DFT results

## amorphous InGaZnO4, O atom (bonded to 2 In and 1 Ga; 3.66 Å from the defect) at an O vacancy (charge +2; the missing O was bonded to 1 In, 1 Ga and 1 Zn; nearest metals In at 1.7 Å, Zn at 2.1 Å, Zn at 3.0 Å, Ga at 3.1 Å and Ga at 3.4 Å)
LAK on r2SCAN geometries results
remark: such values missed their lab check; a learned potential made the glass; includes a lasting rearrangement of the glass
¹⁷O quadrupole coupling constant (C_Q): 4.98 MHz